Calculated properties

HSE06 (relaxed in HSE06) gives N on O's site in amorphous In-Ga-Zn oxide (In:Ga:Zn = 1:1:2) (at an O site originally bonded to Ga at 1.79 Å, Ga at 1.85 Å, Zn at 1.94 Å) (remark: a learned potential made the glass; not checked against measurements, and a related check on crystals missed; one site in one model) an effective correlation energy U of -0.47 eV.
rev-vdW-DF2 gives H atom transfer from adsorbed CNH2 to the Si-terminated (112) surface of tetragonal WSi2, leaving CNH* (remark: not checked against measurements; the surface itself rearranges) a reaction energy (each species adsorbed separately) of -0.25 eV.
rev-vdW-DF2//r²SCAN+rVV10 gives the reaction N-H* + Ru(PhEt)(Et-chd) → N-Ru(Et-chd)(PhEt·H)* (Ru(PhEt)(Et-chd) = (1-ethyl-1,4-cyclohexadiene)(ethylbenzene)ruthenium) at a full inhibitor layer of acetylacetone (enol) (bound by Hacac + NH2* → C5H7O2* + NH3; 3.4 per nm²) on amorphous Si3N4 with 4.3 NH2 and 4.3 NH per nm² (1.16 nm² cell) (remark: not checked against measurements; crowded by its periodic images; from a constrained structure, not a true saddle; its edge-sharing tetrahedra may be unusually reactive; one patch of a glass that a learned potential made; the slab has a lower form) an activation barrier (from the adsorbed state) of 8.25 eV.
r²SCAN ΔSCF on r²SCAN+rVV10 geometries gives a Cl atom (bonded to B, and to Rh of the surface; one of 3 alike) of intact adsorbed BCl3 on bare Rh(111) surface (coverage 1.01 per nm²) (remark: not checked against measurements; at best metastable, as a reacted form is lower) a core-level Cl 2p3/2 binding-energy shift (relative to Cl bonded to B in gaseous BCl3, after adding the adsorbate-free surface's work function) of -2.71 eV, an initial-state part of the Cl 2p3/2 shift (relative to Cl bonded to B in gaseous BCl3, after adding the adsorbate-free surface's work function) of 0.43 eV and a final-state (screening) part of the Cl 2p3/2 shift (relative to Cl bonded to B in gaseous BCl3, after adding the adsorbate-free surface's work function) of -3.14 eV.
DFT-r2SCAN predicts that a Cl interstitial in α-aluminium trifluoride (remark: the spin is unsure; a lower state may be missing) has a unpaired electrons (charge +2) of 1, a unpaired electrons (charge +1) of 0.0, a unpaired electrons (charge 0) of 1, a local moment on the Cl atom (charge +2, in its PAW sphere) of 0.55 μB and a local moment on the Cl atom (charge 0, in its PAW sphere) of 0.65 μB.
r²SCAN-D4//ωB97X-D3(BJ) predicts that gaseous VO2(OH) (name: hydroxodioxovanadium) (remark: not checked against measurements; the double hybrid and the other functionals disagree) has a vertical ionization energy of 10.94 eV, an adiabatic ionization energy of 10.43 eV and an anion vertical detachment energy of 2.51 eV.
a collision-limit estimate on r²SCAN-D4//PBE0-D3(BJ) predicts that the gas-phase reaction BMe2(NEtMe) → BMe2 + NEtMe (remark: not checked against measurements) has a log10 of an upper bound on the high-pressure rate constant in s⁻¹ (200 °C) of -31.9, a log10 of an upper bound on the high-pressure rate constant in s⁻¹ (300 °C) of -22.7 and a log10 of an upper bound on the high-pressure rate constant in s⁻¹ (400 °C) of -16.3.
DFT-r2SCAN predicts that the F-43m GaAs host with beryllium incorporated at 1.56% of the gallium lattice positions (3.4×10²⁰ cm⁻³) (periodic array of neutral dopants, at the undoped r2SCAN lattice, no spin-orbit coupling) (remark: not checked against measurements) has a number of free holes per dopant of 1.